Calculated properties

crystal  space group  system  functional  remark  result
cubic SrAu4Sn  F-43m  neutral Sn_Au center, 24-atom cell, μ_i = μ_i(pure element)  hybrid DFT (HSE06)  doubtful: it includes the strain energy of another functional's geometry  formation energy 0.52 eV
hexagonal ordered Mg2RhSn0.5Ge0.5(11-20) surface  P-6m2  thickness t = 11.0 Å  HISS  -  near-Fermi-level density of states (DOS, window half-width ≈ 0.2 eV) 0.306 states/eV per atom